Computed values

Compound & Space group & Functional & Result \\
\hline
NaRhTiO4 (sodium rhodium titanium oxide) & Cmc21, No. 36 & r²SCAN & calculated energy band gap 1.65 eV \\
La2TiVO6 (lanthanum titanium vanadium oxide) & P21/c, No. 14 & r2SCAN+U & maximum atomic magnetic moment μ_max 2.04 μB; saturation magnetic polarisation Js 0.00 T; energy gain of the FM state over the most stable alternative spin configuration -18 meV per magnetic atom \\
Bi2VO5 (bismuth vanadium oxide) & Cmc21, No. 36 & r²SCAN & volume 14.7 Å³/atom \\
Fe2B2O5 & P-1 & PBE & formation enthalpy -1.69 eV atom⁻¹ \\
ThOS & P4/nmm & an optimally tuned hybrid (PBE-based) & tuned short-range exact-exchange mixing parameter 28.8 %; spread Ω of the Wannier function used in the optimal tuning 2.41 Å² \\
NbSBr & P21/m & r2SCAN+rVV10 & net magnetization 0.00 μB/atom \\
ZrGeO4 & I41/a & evGW0 & calculated energy band gap 6.62 eV \\
EuAu3 & Cmcm & r²SCAN & volume 22.0 Å³/atom \\
NbVO5 (niobium vanadium oxide) & Cm, No. 8 & r²SCAN & ρ_calc 4.05 g cm⁻³; energy above the convex hull of competing phases 68 meV/atom; E_coh 6.27 eV atom⁻¹ \\
Sr2YTaO6 & I4/m & PBEsol, harmonic & lowest zone-centre optic phonon wavenumber calculated with PBEsol (negative when imaginary) -97 cm^-1; highest Γ-point phonon frequency without LO-TO splitting (PBEsol) 811 cm^-1; min ωph(q) over cell-doubling q (PBEsol, < 0 if imaginary) -74 cm^-1; largest imaginary phonon frequency from PBEsol (shown as negative, 0 if none) -97 cm^-1; maximum lattice vibrational frequency at the PBEsol level 811 cm^-1 \\
cesium tetrachlorochromate(II) (Cs2CrCl4) & I41md, No. 109 & PBE & ρ_calc 3.11 g cm⁻³; energy above the convex hull of competing phases 208 meV/atom; E_coh 3.06 eV atom⁻¹ \\
petedunnite (CaZnSi2O6) & C2/c, No. 15 & HSE06 & calculated Eg^dir 6.36 eV \\
intermetallic CePtIn & Pnma, No. 62 & PBE & ρ_calc 10.74 g cm⁻³; energy above the convex hull of competing phases 51 meV/atom; E_coh 4.94 eV atom⁻¹; DOS at EF 2.15 per eV per atom \\
V2SbO6 & P42/mnm, No. 136 & r²SCAN & ρ_calc 5.60 g cm⁻³; E_coh 5.48 eV atom⁻¹; DOS at EF 0.607 per eV per atom \\
intermetallic HfIr & P213, No. 198 & r²SCAN & ρ_calc 16.89 g cm⁻³; energy above the convex hull of competing phases 184 meV/atom; E_coh 7.61 eV atom⁻¹; DOS at EF 0.33 per eV per atom \\
cubic perovskite AgMgF3 & - & HSE06 & calculated Eg^dir 4.95 eV \\
Na2FeOS & P4/mmm, No. 123 & r²SCAN & maximum atomic magnetic moment μ_max 3.01 μB; saturation magnetic polarisation Js 0.00 T \\
LuRhAs (lutetium rhodium arsenide) & P-62m, No. 189 & r²SCAN & volume 17.5 Å³/atom \\
Tl2CuNiCl6 (thallium copper nickel chloride) & P4/mmm, No. 123 & r²SCAN & net magnetization 0.00 μB/atom \\
D019 Co3Pt & - & PBEsol & formation enthalpy -0.08 eV atom⁻¹ \\
intermetallic ZrPdZn2 & Cmcm, No. 63 & r²SCAN & ρ_calc 8.30 g cm⁻³; energy above the convex hull of competing phases 45 meV/atom; E_coh 3.65 eV atom⁻¹; DOS at EF 0.74 per eV per atom \\
KFeVO4 (potassium iron vanadium oxide) & Cc, No. 9 & r2SCAN+U & net magnetization 0.00 μB/atom \\
PtCOCl2 & P-1, No. 2 & r2SCAN+rVV10 & formation enthalpy -0.71 eV atom⁻¹ \\
cubic Laves phase NbBe2 & - & r²SCAN & shear modulus G 109.6 GPa; modulus of elasticity 267 GPa \\